Computed values

formula & symmetry & functional & rigidity modulus [GPa] & Young's modulus [GPa] \\
\hline
trigonal B4 C16 Hf1 N16 Zn1 & P$\bar{3}$m1, no. 164 & r²SCAN+rVV10 & 8 & 22 \\